Simulation summary

With LAK ΔSCF on r2SCAN geometries, we obtain for an In atom (neighbours O at 2.10, 2.12, 2.14 and 2.23 Å; H at 1.81 Å; nearest metal Ga at 3.16 Å; 1.81 Å from the defect) at interstitial H (charge -1; as H on metal; nearest metals In at 1.8 Å, In at 2.1 Å, Zn at 2.9 Å, In at 3.4 Å and In at 3.5 Å) in reduced-density amorphous InGaZnO<sub>4</sub> (ρ = 5.53 g cm⁻³) (remark: not checked against measurements; a learned potential made the glass; usually not the lowest form at this charge; without the cell's charged background, about 0.2 eV higher per unit of positive charge) a core-electron binding energy shift ΔCEBE of In 3d from the In mean in the defect-free film of -0.10 eV.